Calculations on W2Ta6Nb [Immm, orthorhombic] with SCAN+rVV10 (remark: doubtful: it includes the strain energy of another functional's geometry) yield a formation energy referenced to the I4/mmm phases of NbW8 and NbTa8 of -44.43 meV atom⁻¹.